Calculated properties

Q: What does r²SCAN+rVV10 with HSE06 band edges give for a magnesium-site vacancy (V_Mg) in MgCd3Te4 (Amm2) (remark: further charges may be stable)?
A: The zero-phonon line for electron capture in charge state -1 is 1.07 eV, the Franck-Condon shift dFC for capture of an electron by a center of charge -1 is 0.44 eV, the average vibrational quantum for electron capture by a centre of charge -1 is 15 meV, the lower-bound Huang-Rhys factor for capture of an electron by the defect with charge -1 is 30.0, the classical CC-diagram barrier to nonradiative electron trapping by a defect of charge -1 is 0.23 eV and the free-to-bound emission peak (radiative electron capture, initial q = -1) is 0.63 eV.

Task: estimate the r²SCAN with HSE06 band edges result for an interstitial carbon atom (C_i) in B-tantalum(V) oxide.
Answer: 0–0 transition energy for hole capture starting from charge state 0 2.93 eV, lattice relaxation energy for hole capture by the 0 charge state 1.52 eV, PL peak position for radiative hole capture by the 0 charge state 1.41 eV and 300 K emission peak width (FWHM) for capture of a VBM hole by the 0 charge state 0.85 eV

Q: What does r²SCAN with HSE06 band edges give for Se on P's site in IrSbP (P21/c) (remark: further charges may be stable)?
A: The 0–0 transition energy for hole capture starting from charge state -1 is 0.98 eV, the lattice relaxation energy for hole capture by the -1 charge state is 0.32 eV, the average phonon energy for hole capture in charge state -1 is 22 meV, the lower limit of the Huang-Rhys parameter for hole capture at q = -1 is 14.4, the classical hole capture barrier from the configuration coordinate diagram (initial charge -1) is 0.34 eV and the PL peak position for radiative hole capture by the -1 charge state is 0.66 eV.

Q: What does r²SCAN with HSE06 band edges give for a fluorine-on-sulfur substitution (F_S) in CuMg2GaS4 (I-42m)?
A: The 0–0 transition energy for hole capture starting from charge state 0 is 1.83 eV, the lattice relaxation energy for hole capture by the 0 charge state is 0.81 eV, the average phonon energy for hole capture in charge state 0 is 24 meV, the lower limit of the Huang-Rhys parameter for hole capture at q = 0 is 33.9, the classical hole capture barrier from the configuration coordinate diagram (initial charge 0) is 0.31 eV and the PL peak position for radiative hole capture by the 0 charge state is 1.01 eV.